DFT-r2SCAN predicts that glassy Ge0.4Te0.39Sb0.21 (remark: a learned potential made the glass) has a static dielectric constant of 35.443.
DFT-r2SCAN gives glassy Se0.5Ge0.33Ga0.17 (remark: a learned potential made the glass) a static dielectric constant of 18.537.
DFT-r2SCAN predicts that glassy Ge0.38La0.31Nb0.31O2 (remark: a learned potential made the glass) has a static dielectric constant of 14.530.
DFT-r2SCAN predicts that glassy GaInSnOx (Ga:In:Sn = 72:15:13) (remark: a learned potential made the glass) has a static dielectric constant of 12.744.
DFT-r2SCAN predicts that glassy Ge0.67Zr0.22Ta0.11O2.06 (remark: a learned potential made the glass) has a static dielectric constant of 9.935.
DFT-r2SCAN predicts that amorphous Si59Mg36Al5 oxide (remark: a learned potential made the glass) has a static dielectric constant of 6.195.
DFT-r2SCAN predicts that glassy silicon aluminum yttrium oxynitride (Si0.65Al0.3Y0.05O0.644N0.787) (remark: a learned potential made the glass) has a static dielectric constant of 8.339.
DFT-r2SCAN gives glassy Hf0.59Al0.35Y0.06O1.8 (remark: a learned potential made the glass) a static dielectric constant of 14.357.
DFT-r2SCAN gives amorphous Sb35Ge7Se58 (remark: a learned potential made the glass) a static dielectric constant of 23.881.
DFT-r2SCAN gives glassy Hf0.4Zr0.26Al0.18Ta0.16O1.99 (remark: a learned potential made the glass) a static dielectric constant of 18.903.
DFT-r2SCAN predicts that glassy aluminum hafnium oxynitride (Al0.92Hf0.08O1.178N0.241) (remark: a learned potential made the glass) has a static dielectric constant of 10.527.
DFT-r2SCAN gives glassy Si0.55Ge0.45Ox (remark: a learned potential made the glass) a static dielectric constant of 4.435.
DFT-r2SCAN gives amorphous Al52Ti39Ba9 oxide (remark: a learned potential made the glass) a static dielectric constant of 14.432.
DFT-r2SCAN predicts that amorphous Al48Ge40Zr12 oxide (remark: a learned potential made the glass) has a static dielectric constant of 10.322.
DFT-r2SCAN gives glassy GaSnInOx (Ga:Sn:In = 59:33:8) (remark: a learned potential made the glass) a static dielectric constant of 13.553.
DFT-r2SCAN predicts that glassy Zr0.48Si0.26Hf0.17La0.09O1.96 (remark: a learned potential made the glass) has a static dielectric constant of 15.853.
DFT-r2SCAN predicts that glassy Hf0.56Al0.35La0.09O1.78 (remark: a learned potential made the glass) has a static dielectric constant of 15.840.
DFT-r2SCAN predicts that glassy Bi0.13Al0.08Te0.79Ox (remark: a learned potential made the glass) has a static dielectric constant of 24.401.
DFT-r2SCAN predicts that glassy Zn0.61In0.33W0.06O1.29 (remark: a learned potential made the glass) has a static dielectric constant of 13.638.
DFT-r2SCAN predicts that glassy Hf0.49La0.33Mg0.18O1.66 (remark: a learned potential made the glass) has a static dielectric constant of 21.055.
DFT-r2SCAN gives glassy Al0.59Si0.26Zr0.15O1.71 (remark: a learned potential made the glass) a static dielectric constant of 8.727.
DFT-r2SCAN predicts that amorphous Zn61In17Ga13Mg9 oxide (remark: a learned potential made the glass) has a static dielectric constant of 13.309.
DFT-r2SCAN gives glassy silicon yttrium boron oxynitride (Si0.52Y0.4B0.08O0.687N0.715) (remark: a learned potential made the glass) a static dielectric constant of 12.895.
DFT-r2SCAN gives glassy SiBNH (atomic ratio Si:B:N:H = 8:50:19:23, 1.718 g/cc) (remark: a learned potential made the glass) a static dielectric constant of 6.268.